{"compound": "amorphous Zn64Si30In6 oxide", "method": "r2SCAN+rVV10", "remark": "a learned potential made the glass", "density [g cm⁻³]": 4.511, "Young's modulus E [GPa]": 86.2, "avg. CN of cations": 4.23, "average distance between bonded atoms [Å]": 1.900, "formation energy E_f [eV atom⁻¹]": -2.12}
{"compound": "a-Si0.62La0.38O1.316N0.329", "method": "r2SCAN+rVV10", "remark": "a learned potential made the glass", "density [g cm⁻³]": 4.335, "Young's modulus E [GPa]": 89.4, "avg. CN of cations": 5.19, "average distance between bonded atoms [Å]": 2.118, "formation energy E_f [eV atom⁻¹]": -2.91}
{"compound": "Fe74B10P16 amorphous alloy", "method": "DFT (r2SCAN)", "remark": "a learned potential made the glass", "density [g cm⁻³]": 7.059, "average coordination number": 12.0, "average distance between bonded atoms [Å]": 2.502, "formation energy E_f [eV atom⁻¹]": -0.0912}
{"compound": "a-Ge25Sb20Te16Se39", "method": "r2SCAN+rVV10", "remark": "a learned potential made the glass", "density [g cm⁻³]": 5.127, "Young's modulus E [GPa]": 22.5, "average coordination number": 2.76, "average distance between bonded atoms [Å]": 2.608, "formation energy E_f [eV atom⁻¹]": -0.0952}
{"compound": "amorphous B–Si–O–N (20.3 at.% B, 19.5 at.% Si, 42.2 at.% O and 18.1 at.% N)", "method": "r2SCAN+rVV10", "remark": "a learned potential made the glass", "density [g cm⁻³]": 2.183, "Young's modulus E [GPa]": 71.1, "avg. CN of cations": 3.47, "average distance between bonded atoms [Å]": 1.551, "formation energy E_f [eV atom⁻¹]": -2.14}
{"compound": "a-(B2O3)0.591(Y2O3)0.148(SiO2)0.261", "method": "r2SCAN+rVV10", "remark": "a learned potential made the glass", "density [g cm⁻³]": 2.802, "Young's modulus E [GPa]": 58.7, "avg. CN of cations": 3.89, "average distance between bonded atoms [Å]": 1.708, "formation energy E_f [eV atom⁻¹]": -2.84}
{"compound": "Fe58Co18Hf17Al7 amorphous alloy", "method": "DFT (r2SCAN)", "remark": "a learned potential made the glass", "density [g cm⁻³]": 9.261, "average coordination number": 12.6, "average distance between bonded atoms [Å]": 2.679, "formation energy E_f [eV atom⁻¹]": -0.0310}
{"compound": "Fe82Co6Zr6B6 amorphous alloy", "method": "DFT (r2SCAN)", "remark": "a learned potential made the glass", "density [g cm⁻³]": 7.523, "average coordination number": 12.4, "average distance between bonded atoms [Å]": 2.593, "formation energy E_f [eV atom⁻¹]": 0.0798}
{"compound": "Mo70Pd30 amorphous alloy (at.%)", "method": "DFT (r2SCAN)", "remark": "a learned potential made the glass", "density [g cm⁻³]": 10.41, "average coordination number": 12.5, "average distance between bonded atoms [Å]": 2.831, "formation energy E_f [eV atom⁻¹]": 0.227}
{"compound": "Fe76Co14B5P5 amorphous alloy", "method": "DFT (r2SCAN)", "remark": "a learned potential made the glass", "density [g cm⁻³]": 7.565, "average coordination number": 12.5, "average distance between bonded atoms [Å]": 2.549, "formation energy E_f [eV atom⁻¹]": 0.0379}
{"compound": "amorphous Zn80W20 oxide", "method": "r2SCAN+rVV10", "remark": "a learned potential made the glass", "density [g cm⁻³]": 5.971, "Young's modulus E [GPa]": 68.7, "avg. CN of cations": 4.44, "average distance between bonded atoms [Å]": 1.951, "formation energy E_f [eV atom⁻¹]": -1.78}
{"compound": "Fe48Co29Hf5B18 amorphous alloy", "method": "DFT (r2SCAN)", "remark": "a learned potential made the glass", "density [g cm⁻³]": 8.367, "average coordination number": 12.2, "average distance between bonded atoms [Å]": 2.491, "formation energy E_f [eV atom⁻¹]": -0.0177}
{"compound": "W50Ni30P20 amorphous alloy (at.%)", "method": "DFT (r2SCAN)", "remark": "a learned potential made the glass", "density [g cm⁻³]": 14.08, "average coordination number": 11.8, "average distance between bonded atoms [Å]": 2.667, "formation energy E_f [eV atom⁻¹]": -0.00584}
{"compound": "Mo55Ir5B40 amorphous alloy", "method": "DFT (r2SCAN)", "remark": "a learned potential made the glass", "density [g cm⁻³]": 9.305, "average coordination number": 11.3, "average distance between bonded atoms [Å]": 2.564, "formation energy E_f [eV atom⁻¹]": -0.108}
{"compound": "a-(TiO2)0.906(Bi2O3)0.042(ZrO2)0.052", "method": "r2SCAN+rVV10", "remark": "a learned potential made the glass", "density [g cm⁻³]": 4.542, "Young's modulus E [GPa]": 121, "avg. CN of cations": 5.74, "average distance between bonded atoms [Å]": 1.990, "formation energy E_f [eV atom⁻¹]": -3.19}
{"compound": "amorphous Si50Al40B10 oxynitride with 32% N", "method": "r2SCAN+rVV10", "remark": "a learned potential made the glass", "density [g cm⁻³]": 2.772, "Young's modulus E [GPa]": 142, "avg. CN of cations": 4.00, "average distance between bonded atoms [Å]": 1.723, "formation energy E_f [eV atom⁻¹]": -2.34}
{"compound": "Co54Fe26B20 amorphous alloy", "method": "DFT (r2SCAN)", "remark": "a learned potential made the glass", "density [g cm⁻³]": 8.016, "average coordination number": 12.2, "average distance between bonded atoms [Å]": 2.429, "formation energy E_f [eV atom⁻¹]": 0.0132}
{"compound": "amorphous Ni44Pt31P25", "method": "DFT (r2SCAN)", "remark": "a learned potential made the glass", "density [g cm⁻³]": 12.14, "average coordination number": 11.0, "average distance between bonded atoms [Å]": 2.551, "formation energy E_f [eV atom⁻¹]": -0.330}
{"compound": "a-(SiO2)0.683(La2O3)0.22(TiO2)0.098", "method": "r2SCAN+rVV10", "remark": "a learned potential made the glass", "density [g cm⁻³]": 4.092, "Young's modulus E [GPa]": 70.6, "avg. CN of cations": 5.26, "average distance between bonded atoms [Å]": 2.098, "formation energy E_f [eV atom⁻¹]": -3.31}
{"compound": "a-Ge31Te57Se12", "method": "r2SCAN+rVV10", "remark": "a learned potential made the glass", "density [g cm⁻³]": 5.224, "Young's modulus E [GPa]": 21.0, "average coordination number": 2.67, "average distance between bonded atoms [Å]": 2.622, "formation energy E_f [eV atom⁻¹]": 0.00925}
{"compound": "a-Si0.7Al0.3O1.212N0.426", "method": "r2SCAN+rVV10", "remark": "a learned potential made the glass", "density [g cm⁻³]": 2.728, "Young's modulus E [GPa]": 128, "avg. CN of cations": 4.06, "average distance between bonded atoms [Å]": 1.710, "formation energy E_f [eV atom⁻¹]": -2.45}
{"compound": "a-Ge50Sb20Se30 (at.%)", "method": "r2SCAN+rVV10", "remark": "a learned potential made the glass", "density [g cm⁻³]": 5.214, "Young's modulus E [GPa]": 41.8, "average coordination number": 3.24, "average distance between bonded atoms [Å]": 2.553, "formation energy E_f [eV atom⁻¹]": 0.000598}
{"compound": "a-(Bi2O3)0.088(Nb2O5)0.088(ZrO2)0.071(TeO2)0.753", "method": "r2SCAN+rVV10", "remark": "a learned potential made the glass", "density [g cm⁻³]": 5.802, "Young's modulus E [GPa]": 47.9, "avg. CN of cations": 4.63, "average distance between bonded atoms [Å]": 2.045, "formation energy E_f [eV atom⁻¹]": -1.60}
{"compound": "a-(ZnO)0.5(SiO2)0.2(WO3)0.2(GeO2)0.1", "method": "r2SCAN+rVV10", "remark": "a learned potential made the glass", "density [g cm⁻³]": 5.007, "Young's modulus E [GPa]": 61.8, "avg. CN of cations": 4.37, "average distance between bonded atoms [Å]": 1.861, "formation energy E_f [eV atom⁻¹]": -2.11}